Crystal & Space group & System & Method & Remark & Result \\
\hline
Cs2HfCl4Br2 & C2/m & (100) surface, 6.4 Å film & DFT (r2SCAN) & - & ionization potential 6.24 eV \\
Ba2Sr2Pd & P4/mmm & neutral N interstitial, 30-atom cell, from the pure elements & DFT (PBEsol) & - & E_form -1.27 eV \\
silver chromium thiophosphate & P2/c & 2D sheet, 2-layer slab & hybrid DFT (HSE06) & not the ground state & largest local magnetic moment (spin contribution) 2.976 Bohr magnetons \\
Ru2NiAl3 (110) & P4/mmm & 6.3 Å slab & DFT (r2SCAN) & - & surface formation energy 2.23 J/m² \\
Mg5Rh6Bi (010) & Cmmm & 6.6 Å slab & r2SCAN+SOC & - & computed E_g 0.00 eV \\
Ir4Cu & I4/m & - & HSEsol & - & elastic stiffness constant C33 562.7 GPa; elastic stiffness constant C44 235.0 GPa; ν (Hill average) 0.271 \\
YbNi2P2 & I4/mmm & - & MS-PBEl & 4f levels left out & computed E_g 0.00 eV \\
Ti5Al2C3 MAX phase & - & - & DFT (PBEsol) & - & electronic density of states near the Fermi level (within about 0.4 eV) 0.347 states/eV per atom \\